According to PBE, a V_Ag^0 center in L12 Ag3Au [Pm-3m] (Au-rich environment, 32 atoms per supercell) (remark: doubtful) has a formation enthalpy of 0.68 eV.

At the PBE level, ordered SrTe0.25Se0.75 [Pm-3m] shows a transverse acoustic velocity vT in polycrystalline form of 2.421 km/s and a θD from the mean sound velocity of 248.0 K.

According to PBEsol0, a Fe_Si center (site 2 of 3) in ordered Sn0.125Si0.375Ge0.5 [C2] (substitution level 1/12) has a theoretical energy separation between the highest filled and lowest empty states of 0.000 eV, a net magnetic moment of the simulation cell (spin only) of 2 Bohr magnetons and a largest atomic spin magnetic moment of 2.685 Bohr magnetons.

According to PET-OMat-S (machine-learned potential), LaRh2As2 [P4/nmm] has a volume per atom of 18.9 Å3/atom.

According to PBEsol, the (0001) surface of TaGeSi [P3212] (8.9 Å film) has a ⟨dNN⟩ of 2.595 Å, an extent of the slab's atomic coordinates along the surface normal of 7.048 Å and a minimum atomic pair distance r_min of 2.524 Å.

According to PET-OMat-S (machine-learned potential), a (11-20)-oriented surface of SnCSi6 [R3m] (slab thickness = 7.5 Å) has a surface formation energy of 0.93 J/m^2.

At the LDA level, a sheet of α-PtO2 [P-3m1] (1 layer) shows an ionisation energy of 7.25 eV.

At the rVV10 level, ordered In0.5Ga0.5S0.5Se0.5 [P6_3mc] shows a me* of 0.10 m0.